orthorhombic Ga<sub>2</sub>S<sub>3</sub> (#44) by r2SCAN+SOC -> valence-band spin splitting 0.00 meV, spin-orbit-induced spin splitting in the conduction band 0.00 meV
MgAg6Sn (P4/mmm) by r2SCAN meta-GGA -> bandwidth of hyperbolic dispersion 0.00 eV, average interband contribution to Im(ε) in the 800–2500 nm range 35
orthorhombic Ca<sub>2</sub>ZnSb<sub>2</sub> (#62) by r2SCAN+rVV10 -> average volume per atom 27.7 Å3/atom
orthorhombic NbVB<sub>2</sub> (#38) by r2SCAN meta-GGA -> shear modulus μ 216 GPa, modulus of elasticity 514 GPa, Poisson's ratio (μ) 0.19, density ρ 6.69 g/cm³, bulk modulus 275 GPa, elastic anisotropy (universal index) 0.08
HfP2 (P4/nmm) by r2SCAN meta-GGA -> shortest P–P distance 2.50 Å, Hf–P nearest-neighbor distance 2.67 Å
rhombohedral CdNpF<sub>6</sub> (#148) by r2SCAN meta-GGA -> site-projected magnetic moment of Np 2.58 μB
orthorhombic YIrAl<sub>4</sub> (#51) by r2SCAN meta-GGA -> electric field gradient V<sub>zz</sub> at Y 6.12 ×10²¹ V/m², EFG asymmetry parameter η at the Y site 0.90
tetragonal BaPuTi<sub>2</sub>O<sub>6</sub> (#123) by r2SCAN+U -> product of resistivity and electron mean free path along the least favourable axis 32.2 ×10⁻¹⁶ Ω m², transport spin polarization 100 %